DFT results

Crystal  Symmetry  System  Functional  Remark  Pair interaction energy E_int (negative values indicate attraction) [eV]
Bi₃Sb₉Se₁₀Cl₂Te₆  No. 1  short dopant–dopant distance  rVV10  doubtful: the reference from which the result counts may be unsound  -0.026
FeW₇B₄  No. 12  short dopant–dopant distance  r²SCAN+rVV10  doubtful: it includes the strain energy of another functional's geometry  0.007